DFT results

tetragonal RbKNaTaSe4 (I-4)
functional: r2SCAN+D3(BJ)-ATM
remark: doubtful: the cell and its end members may not have kept one structure
alloy formation enthalpy from the I-42m parent compounds RbNa2TaSe4 and RbK2TaSe4: -4.486 meV per atom